PBE gives the (100) surface of Sc4O3Se2S (space group C2) (17.5 Å film) (remark: doubtful: the cells may differ in a second way, such as a distortion that only some of them made, so their differences needn't come from the stated change) an average nearest-neighbor distance of 2.190 Å, a separation of the film's two opposite outermost atomic planes of 18.15 Å and a shortest nearest-neighbor distance of 1.944 Å. PBE gives orthorhombic AlB3N4 (space group Amm2, #38) a volume of 7.1 Å³ per atom. PBE gives trigonal La2LuScO6 (space group P3m1, #156) a volume of 14.5 Å³ per atom. MACE-MPA-0 (machine-learned potential) gives rhombohedral ordered MgS0.8Te0.2 (11-20) (space group R-3m, #166) (7.5 Å film) an E_surf of 0.53 J m⁻². PBE gives trigonal SrGa2H2 (11-20) (space group P-3m1, #164) (4.4 Å film) an E_surf of 0.76 J m⁻². PET-OMAD-S (machine-learned potential) predicts that orthorhombic PtNiSi2 (space group Pmc21, #26) has a volume of 13.3 Å³ per atom. LDA predicts that neutral antisite Fe on the Co sublattice in cubic Fe7Co (space group Im-3m, #229) (32-atom cell) has a density of electronic states g(E) within roughly 0.4 eV on either side of the Fermi level of 0.979 states/eV per atom, a spin polarization near E_F of 19.12 %, a net μ_spin per cell of 70.18 Bohr magnetons and a largest local magnetic moment (spin contribution) of 2.349 Bohr magnetons. r2SCAN predicts that Mo4S5Se3 (space group Pm) (remark: doubtful: it includes the strain energy of another functional's geometry) has an E_form of -0.87 eV per atom. PET-MAD-S 1.6 (machine-learned potential) gives Li3Bi (space group P63/mmc) a volume of 20.9 Å³ per atom. PBE gives hexagonal RbMo3Te3 (0001) (space group P63/m, #176) (11.4 Å film) (remark: doubtful: it includes the strain energy of another functional's geometry) an E_surf of 0.65 J m⁻². PBEsol predicts that a neutral N vacancy in In2AlNAs2 (space group Imm2) (30-atom cell, from the pure elements) has an energy of formation of 0.40 eV. PBE predicts that P substituting for As in CaMgAsBr (space group Pmm2) (1 in 8) has a computed widest band gap in the vicinity of the Fermi level of 1.038 eV and a computed gap between the highest occupied and lowest unoccupied levels of 1.038 eV. BLYP gives alpha-gallium (100) (9.1 Å film) a WF of 3.94 eV. In the lab, Ga (Cmce) shows a work function of 4.32 eV (polycrystal, photoelectric effect). PBE predicts that monoclinic InAl4P3As2 (010) (space group Cm, #8) (8.0 Å film) has an E_surf of 0.71 J m⁻². PBE predicts that a neutral vacant S site in a sheet of tungsten disulfide (36-atom cell) has an IP of 5.67 eV. HSE06 predicts that Suzuki-type Na6MnCl8 has a computed E_g of 5.20 eV. PBE predicts that a vanadium-for-Ti substitution in orthorhombic titanium dioxide (space group Pnma, #62) (1 in 8) has a substitution energy of 2.24 eV. LDA predicts that orthorhombic ordered ZrSi0.5Ge0.5 (100) (space group Pmn21, #31) (9.6 Å film) has a density of electronic states g(E) within roughly 0.2 eV on either side of the Fermi level of 0.398 states/eV per atom. PBEsol predicts that InSiGeNbO8 (space group I-4m2) (remark: doubtful) has a hole conductivity effective mass (directional harmonic mean) of 1.618 m_e. LDA predicts that YScAlN3 (space group C2/m) has a computed lowest direct bandgap of 1.157 eV. PET-OMAD-S+D3(BJ) (machine-learned potential) predicts that a neutral Se vacancy (site 1 of 2) in γ-GaSe (space group R3m) (under -1.5% of biaxial strain in the (0001) plane, 28-atom cell, Se-rich) has an energy of formation of 2.67 eV. PBE+D3 gives trigonal InGa2SbAs2 (11-20) (space group P3m1, #156) (10.7 Å film) an electron affinity of 4.11 eV. PBE predicts that a neutral C interstitial in rutile-type ruthenium dioxide (24-atom cell) has a largest displacement of a host atom of 0.422 Å. r2SCAN gives neutral antisite Cu on the S sublattice in famatinite Cu3SbS4 (space group I-42m, #121) (32-atom cell) an average outward movement of the atoms coordinating the defect site of 0.210 Å and a largest displacement of a host atom of 0.407 Å.